[r²SCAN] ordered Hf0.5Zr0.5Pd2In [#187], (11-20)-oriented surface, 6.7 Å thick: E_vac − E_F = 4.43 eV
[r²SCAN] AsSSc [#129], (100)-oriented surface, 9.1 Å thick: E_vac − E_F = 5.03 eV
[HSE] Ge3NiTi4 [#140], (100)-oriented surface, 9.7 Å thick (remark: doubtful): E_vac − E_F = 3.84 eV
[r²SCAN] Ge2Ni3SiTi3 [#189], (10-10)-oriented surface, 16.0 Å thick: E_vac − E_F = 3.71 eV
[HSE12] Mg2Ge [P-62m], (10-10) surface, 6.2 Å film: E_vac − E_F = 3.98 eV
[GGA-PBEsol] YbRu2Ge2 [I4/mmm], (100) surface, 10.5 Å film: E_vac − E_F = 4.34 eV
[r²SCAN] Mn2NiPt6 [#69], (010)-oriented surface, 11.3 Å thick (remark: not the ground state): E_vac − E_F = 5.31 eV
[HSE] AlAs3In2 [#164], (10-10)-oriented surface, 16.9 Å thick: E_vac − E_F = 4.52 eV
[r²SCAN] Au2ScZn [#225], (110)-oriented surface, 4.6 Å thick: E_vac − E_F = 4.14 eV
[OFR2] BaPdZn2 [Cmcm], (110) surface, 11.8 Å film: E_vac − E_F = 3.51 eV
[HISS] Ga2Pt2Zn, (100) thin film, roughly 14 angstroms thick, using the ordered phase's crystallographic axes, outermost gallium atoms replaced by indium: E_vac − E_F = 4.83 eV
[HSEsol] Au4CrPd4 [#139], (100)-oriented surface, 8.4 Å thick (remark: not the ground state): E_vac − E_F = 4.94 eV